Simulation summary

When the Co_Sn defect in rutile tin dioxide (charge-neutral, 1 unpaired spin) is calculated with PBEsol, the Co–O interatomic distance (2 closest O neighbours) is 1.91 angstrom and the Co–O distance (3rd to 6th nearest O atoms) is 1.93 angstrom.